Simulation summary

elementary step RuOF* → RuO* + F* on I-covered Ru(0001) with 5.9 preadsorbed I atoms per nm², supercell area of 1.02 nm² by rev-vdW-DF2 (remark: the barrier may be too low, as DFT didn't follow the whole path) => stretched Ru-F bond length in the TS geometry (bond breaking) 2.65 Å, absolute value of the transition-state imaginary frequency, frozen slab 47 cm-1, transition-state net Bader charge of the adsorbate -1.00 e, change in forward activation energy on including zero-point energy 0.00 eV
amorphous In-Ga-Zn oxide (In:Ga:Zn = 3:1:2), O atom (neighbours Zn at 1.95 Å (which has 4 O), In at 2.04 Å (5 O), In at 2.08 Å (5 O); 3.53 Å from the defect) at an O vacancy holding one H (charge -1; as H on metal; the missing O was bonded to 1 In, 1 Ga and 2 Zn; nearest metals Zn at 1.9 Å, Ga at 1.9 Å, Zn at 2.4 Å, In at 3.2 Å and Ga at 3.4 Å) by HSE06 ΔSCF on r2SCAN geometries (remark: not checked against measurements; a learned potential made the glass; it may ionize in a larger cell; metals trap two of the electrons, and in HSE06 such forms are almost never as stable as charge +1; without the cell's charged background, about 0.2 eV higher per unit of positive charge) => EB(O 1s) − ⟨EB(O 1s, defect-free film)⟩ -0.54 eV